| compound | symmetry | case | method | ionization potential [eV] |
|---|---|---|---|---|
| monoclinic scandium(III) selenide | P21/m, monoclinic | (010) surface plane, 9.5 Å film | mBEEF | 6.1 |
| tetragonal SrTiN2 | P4/nmm, tetragonal | (100) surface plane, 9.6 Å film | r2SCAN | 3.5 |
| orthorhombic Sr2HfTe4 | Pbam, orthorhombic | (100) surface plane, 8.2 Å film | MVS | 5.0 |
| rhombohedral MgCd2Hg2Te5 | R3m, rhombohedral | (11-20) surface plane, 4.6 Å film | PBEsol | 5.3 |
| orthorhombic MgZnSe2 | Pmc21, orthorhombic | (010) surface plane, 21.3 Å film | PBEsol+D3 | 5.9 |
| Ruddlesden-Popper Ba2SnO4 | I4/mmm | (100) surface, 6.2 Å film | HSE06 | 4.7 |
| Bi2S2Se | - | nanosheet | HISS | 7.2 |
| rhombohedral MgBi2Te4 | R-3m, rhombohedral | nanosheet, 2 layers | rev-vdW-DF2 | 5.2 |